Computed values

| Crystal | Case | Theory | Remark | Harmonic wavenumber [cm-1] | Harmonic wavenumber with D in place of H [cm-1] |
|---|---|---|---|---|---|
| α-cristobalite SiO2(101) with 4.9 single silanols per nm² | band of the symmetric Si-C stretch of CH3 bonded to Si (mixed with the symmetric Si-O stretch of O bonded to two Si; one mode per cell) at the reacting site before the step O-SiMe3* + SiH(NMe2)3 → O-SiH(NMe2)2* + SiMe3(NMe2) (earlier: SiMe3(NMe2) binds at O-H and loses NMe2 as HNMe2), 1.6 nm² cell | r²SCAN+rVV10 | such values missed their lab check in r2SCAN+rVV10; less sure, as it couples to atoms that were held | 600 | 545 |